transition-state theory on HSE06-D3(BJ)//r2SCAN+rVV10 run on a-HfO₂ with 6.7 F/nm², HfCl4 adsorbed, cell footprint 1.19 nm² (remark: not checked against measurements; includes a rearrangement of the surface; one patch of a glass that a learned potential made; the slab has a lower form) finished: Arrhenius activation energy for molecular desorption (250 °C) = 1.95 eV, log10 k_des (k_des in s⁻¹) for desorption of the intact molecule at 150 °C = -5.6, log10 k_des (k_des in s⁻¹) for desorption of the intact molecule at 250 °C = -1.1, log10 k_des (k_des in s⁻¹) for desorption of the intact molecule at 350 °C = 1.8, log10 k_des (k_des in s⁻¹) for desorption of the intact molecule at 450 °C = 4.0
transition-state theory on optB88-vdW//r2SCAN+rVV10 run on amorphous SiO₂ film surface with an areal OH density of 4.1/nm², tricarbonyl(trimethylenemethane)ruthenium adsorbed on a full inhibitor layer of (dimethylamino)dimethyl(octyl)silane (bound by SiMe2(nOct)(NMe2) + H* → SiC10H23* + C2H7N; 2.8 per nm²), less one molecule per cell,, cell footprint 1.45 nm² (remark: not checked against measurements; one patch of a glass that a learned potential made; the reference layer relaxed to a lower form; the slab has a lower form; with estimated vibrations) finished: Arrhenius activation energy for molecular desorption (250 °C) = 0.84 eV, log10 k_des (k_des in s⁻¹) for desorption of the intact molecule at 150 °C = 7.6, log10 k_des (k_des in s⁻¹) for desorption of the intact molecule at 250 °C = 9.5, log10 k_des (k_des in s⁻¹) for desorption of the intact molecule at 350 °C = 10.8